| Compound | Symmetry | Case | Functional | Remark | Average displacement of first-nearest-neighbor atoms away from the defect site [Å] | Maximum host-atom displacement [Å] |
|---|---|---|---|---|---|---|
| Rb2TaSCl5 | I4mm | v_Cl^{0} (5-fold site), 36-atom cell | r2SCAN | - | 0.083 | 0.306 |
| TiTaW2 | P4mm | W_Ti^{0}, 32-atom cell | r2SCAN | - | -0.007 | 0.038 |
| La6CN2O3 | C2/m | neutral La vacancy (next to 2 C, 1 N and 3 O), 36-atom cell | r2SCAN | - | 0.257 | 0.301 |
| BaMgAl2Si | Imm2 | v_Ba^{0}, 25-atom cell | r2SCAN | - | -0.036 | 0.174 |
| Rb7Au5O2 | Immm | neutral O vacancy, 28-atom cell | PBEsol | doubtful: a label or description may not fit the structure that was computed | -0.150 | 0.281 |
| Ba3SeO6 | R-3 | v_O^{0}, 30-atom cell | r2SCAN | - | -0.160 | 0.374 |
| NbSiC2 | Pmn21 | v_Nb^{0}, 32-atom cell | r2SCAN | - | 0.173 | 0.279 |
| La2Pt4Ga3Al | P-4m2 | neutral Pt-on-Ga antisite (4-fold site), 30-atom cell | r2SCAN | - | 0.125 | 0.205 |
| TaTi5C4Si2 | P-3m1 | v_Ti^{0} (site 3 of 3), 48-atom cell | r2SCAN | - | 0.094 | 0.115 |
| CsVN2 | Fd-3m | Va_V^{0}, 32-atom cell | r2SCAN | - | 0.202 | 0.352 |
| PtAgBi2O6 | R3 | v_O^{0} (4-fold site), 30-atom cell | PBEsol | - | -0.205 | 0.623 |
| HfZrZn2 | P4/mmm | Zn_Hf^{0}, 32-atom cell | r2SCAN | - | -0.080 | 0.080 |
| MgAu2O4 | C2/c | Mg_Au^{0}, 28-atom cell | r2SCAN | - | 0.015 | 0.434 |
| V11W2 | R-3m | neutral V vacancy (6-fold site), 52-atom cell | r2SCAN | - | -0.227 | 0.262 |
| La6UO12 | R-3 | v_La^{0}, 38-atom cell | PBEsol | - | 0.311 | 0.464 |
| Sn3Si7 | Imm2 | neutral Si vacancy (site 1 of 7), 30-atom cell | r2SCAN | - | -0.190 | 0.366 |
| Hf6FeSe2 | P31m | neutral Se vacancy, 27-atom cell | r2SCAN | - | 0.006 | 0.089 |
| K3Ta2FeO9 | P-3m1 | v_Ta^{0}, 30-atom cell | r2SCAN | - | 0.204 | 0.333 |
| PdCu2In | P4/mmm | v_In^{0}, 32-atom cell | r2SCAN | - | -0.083 | 0.104 |
| MgZn2SSe2 | I-4m2 | S_Mg^{0}, 54-atom cell | HSE06 | - | 0.046 | 0.245 |
| CaMg5Sc4 | P4/mmm | v_Mg^{0} (site 3 of 3), 40-atom cell | r2SCAN | - | -0.087 | 0.195 |
| Y3Cu2Ga7 | R-3m | v_Ga^{0} (6-fold site), 48-atom cell | r2SCAN | - | -0.142 | 0.149 |
| InGa2AlSb4 | Amm2 | Al_Ga^{0}, 32-atom cell | r2SCAN | - | 0.009 | 0.013 |
| Sc4AsSb3 | Cmmm | v_Sc^{0} (next to 2 As and 4 Sb), 32-atom cell | r2SCAN | - | 0.005 | 0.115 |
| Ga4TeSe3 | Pmn21 | v_Ga^{0} (site 3 of 4), 32-atom cell | rVV10 | - | -0.271 | 1.230 |
| SnGe | P-4m2 | v_Ge^{0} (next to 4 Sn), 32-atom cell | r2SCAN | - | -0.533 | 0.556 |
| Cu2HgBr3I | P1 | Br_I^{0}, 35-atom cell | r2SCAN | - | -0.040 | 0.083 |
| Ti6ZnBi | P-6m2 | v_Ti^{0} (site 2 of 2), 24-atom cell | r2SCAN | - | -0.014 | 0.077 |
| KMgAuSe2 | P2/c | v_K^{0}, 30-atom cell | r2SCAN | - | -0.044 | 0.421 |
| W3Ag | Pm-3m | v_W^{0}, 32-atom cell | r2SCAN | - | -0.016 | 0.099 |
| LaYBiTe | R3m | v_Y^{0}, 52-atom cell | r2SCAN | - | -0.010 | 0.056 |
| VS2N3Br2 | P-1 | neutral S-on-N antisite (site 2 of 3), 32-atom cell | r2SCAN+D3(BJ) | - | 0.313 | 0.562 |